Computed values

Task: estimate the HSE06 on r²SCAN geometries result for In2O3 (Ia-3) at a substitutional Ce doping level of 1.9×10²¹/cm³ (6.25% of In positions) (dopants: neutral and periodic, site neighbors: 6 O, lattice: undoped r2SCAN, site symmetry: 2, SOC: off) (remark: not checked against measurements; another form is close in energy, and other methods may prefer it; dopant states pin the Fermi level, so the carrier count is an estimate).
Answer: conduction-band velocity normalised to the undoped value, after correction for supercell folding, at the energy to which one electron per dopant would fill the band 1, Bloch spectral weight of the unfolded CB where EF would lie if each dopant donated one electron 93 %, Ce character of the conduction band at the Fermi level corresponding to one electron per dopant 1.1 % and projection of the pristine host conduction band onto the atom the dopant replaces, at the Fermi energy assuming one electron per dopant 3.2 %

Task: estimate the TASK on r²SCAN geometries result for BP (F-43m) with S on 1.56% of the P sites (6.7×10²⁰ cm⁻³) (periodic array of neutral dopants, at the undoped r2SCAN lattice, no spin-orbit coupling) (remark: not checked against measurements).
Answer: Fermi-surface band velocity as a fraction of the undoped band's, corrected for folding by the dopant superlattice 0.98, retained spectral weight (unfolded band, Fermi surface) 95 %, site-projected band weight on S (Fermi surface) 3.1 % and projected weight of the undoped band on the atom to be replaced, at the Fermi surface 1.0 %

Task: estimate the LAK on r²SCAN geometries result for MgZnO2 (Pmc21) with Al on 3.12% of the Mg sites (6.6×10²⁰ cm⁻³) (ordered alloy, periodic array of neutral dopants, at the undoped r2SCAN lattice, no spin-orbit coupling) (remark: not checked against measurements).
Answer: Fermi-surface band velocity as a fraction of the undoped band's, corrected for folding by the dopant superlattice 1, retained spectral weight (unfolded band, Fermi surface) 99 %, site-projected band weight on Al (Fermi surface) 0.7 % and projected weight of the undoped band on the atom to be replaced, at the Fermi surface 0.3 %

Task: estimate the DFT (r2SCAN) result for In2O3 (Ia-3) with Br on 1.04% of the O sites (4.8×10²⁰ cm⁻³) (periodic array of neutral dopants, at the undoped r2SCAN lattice, no spin-orbit coupling) (remark: not checked against measurements).
Answer: Fermi-surface band velocity as a fraction of the undoped band's, corrected for folding by the dopant superlattice 1, retained spectral weight (unfolded band, Fermi surface) 99 %, site-projected band weight on Br (Fermi surface) 0.5 % and projected weight of the undoped band on the atom to be replaced, at the Fermi surface 0.4 %